Computed values

When the band of the Hf-Cl stretch of Cl bonded to Hf (the lower in wavenumber of 2 such; one mode per cell) at the reacting site after the step Si-O-H* + HfCl4 → Si-O-HfCl3* + HCl (earlier: SiCl4 binds at O-H and loses Cl as HCl, then H2O replaces the grafted group's Cl with OH, releasing HCl (three times)) on (101)-oriented alpha-cristobalite SiO₂ with 4.9 Q3 Si-OH surface sites per nm² (1.6 nm² surface cell) is calculated with rev-vdW-DF2 (remark: the product may have lower forms), the avg. bond length (stretching bonds) is 2.401 Å.